1. MoNi3 (Pmmn), +0.75% shear strain between [010] and [001]: RPBE density of states within about 0.2 eV of the Fermi level 0.865 states/eV per atom, energy relative to the unstrained cell 0.204 meV/atom, shear stress 0.737 GPa
2. WSbI (P-6m2): r²SCAN density of states within about 0.2 eV of the Fermi level 0.887 states/eV per atom
3. OSeZr (P4/nmm, #129): SevenNet-0 (machine-learned potential) elastic constant C44 59.42 GPa, Poisson's ratio (Hill average) 0.344, longitudinal speed of sound in a polycrystal 5.673 km/s, transverse speed of sound in a polycrystal 2.763 km/s, elastic Debye temperature 371.6 K
4. Ge2SiSn (R3m, #160): GGA-PBEsol (remark: doubtful: it includes the strain energy of another functional's geometry) formation energy 0.08 eV per atom
5. B2 CoFe (Pm-3m, #221): GGA-PBEsol lattice constant a 2.800 Å, density 8.684 g/cm³, mean distance to the nearest neighbour 2.425 Å; vs measured: a = 2.855 Å (CsCl type (B2)), density = 8.2 g/cm³ (wairauite)
6. In2Sb2SeTe5 (Cm, #8): PBE+D3(BJ) volume 29.9 Å³ per atom
7. O2Ti (Fd-3m, #227): LDA calculated smallest direct gap 3.364 eV; vs measured: O2Ti (anatase, I41/amd): smallest direct gap = 3.5 eV
8. α-Si3N4 (P31c), +1% biaxial strain in the (0001) plane: GFN1-xTB (tight binding) hole mass (harmonic mean over directions) 2.510 m_e
9. O6Pb2RuTa (Fm-3m, #225), at 4 GPa: r²SCAN calculated band gap 0.00 eV
10. HfSi8TiZr2 (Amm2, #38): LAK (remark: doubtful: it includes the strain energy of another functional's geometry) formation energy -0.47 eV per atom
11. AsSbSe2Te (P2/m, #10): r2SCAN+D3(BJ) (remark: doubtful: the gap is so narrow that the bands may be inverted) hole mass (harmonic mean over directions) 0.205 m_e
12. Hf2O9Sr3Zr (P4/mmm, #123), -3% biaxial strain in the (001) plane: r²SCAN electron effective mass 0.49 electron masses